compound  space group  theory  volume [Å³ per atom]
tetragonal FeCo7  P4/mmm  r2SCAN meta-GGA  10.9